Computed values

Within GAM, PbCd₄Te₂Se₃ (#8) (remark: doubtful: the cell and its end members may not have kept one structure) is found to have an energy of mixing from PbCd4Te5 and PbCd4Se5 in the Imm2 structure of 5.02 meV/atom.